Calculations on the nitrogen-nitrogen pair (N_O–N_O) in monoclinic HfO2 (charge +3, spin 1/2, on the O site with 3 Hf at a mean 2.08 Å and the O site with 3 Hf at a mean 2.08 Å, about C1 symmetry, nucleus: O with 4 Hf at 2.14 to 2.24 Å, 2.6 Å from the atom with the most spin) with DD-PBE0 on HSE06 geometries yield an isotropic part of the ¹⁷O hyperfine tensor of -2.85 MHz, an anisotropic ¹⁷O hyperfine coupling constant b (A∥ = a + 2b) of -1.44 MHz, a ¹⁷O nuclear quadrupole coupling e²Qq/h of -0.92 MHz and a Voronoi spin population of the atom of 0.010 electrons.